DFT results

formula & space group & system & functional & remark & net spin magnetisation per cell [Bohr magnetons] & largest on-site spin moment [Bohr magnetons] \\
\hline
In$_2$Zn$_2$S$_5$ & R3m, No. 160 & substitutional phosphorus on the sulfur site (next to 1 Zn), 1 out of 20 & r2SCAN+D4 & doubtful: the moment doesn't fit the electron count, so bands are partly filled on this k-mesh & 0.556 & 0.147 \\
SnIn$_2$SrO$_6$ & R3, No. 146 & substitutional gallium on the tin site, 1 out of 4 & r2SCAN+D3(BJ) & - & 1 & 0.225 \\
MnSr$_2$S$_2$F$_2$ & P-4m2, No. 115 & substitutional chromium on the manganese site, 1 out of 4 & DFT (PBEsol) & - & 1 & 3.802 \\
ordered CdS$_{0.25}$Te$_{0.75}$ & Pmn2$_1$, No. 31 & substitutional antimony on the cadmium site (site 3 of 3), 1 out of 16 & DFT (r2SCAN) & - & 1 & 0.369 \\